Calculated properties

formula  space group  system  method  remark  volume [Å^3/atom]
Hg2MgTe3  Imm2  pressurized to 2 GPa  PBEsol+D3(BJ)  -  32.0
Cd3HgSTe3  P3m1  -  SOGGA11-X  -  33.3
MgPo  F-43m  -  PET-MAD-S 1.6 (machine-learned potential)  -  36.6
Ga3InP2Sb2  P-4m2  -2% (001) biaxial strain  PBEsol  -  24.9
BiGeV  I4mm  -  PBEsol  -  18.8
Ag2AlGaTe6Zn2  P1  -  LDA  -  28.7
CoGaGe  F-43m  -  SCAN  -  14.4
Ag3Co  I4/mmm  -  PBEsol  not the ground state  15.3
BiNaSeTe  R3m  -  r2SCAN+D3(BJ)  -  29.0
niobium diphosphide (NbP2)  C2/m  +3.6% axial strain in the [010] direction  r2SCAN+rVV10  -  16.3
O6PbSeSr  P312  -  PBEsol  -  14.3
AgBi2In2Pd  F222  -  rev-vdW-DF2  -  23.7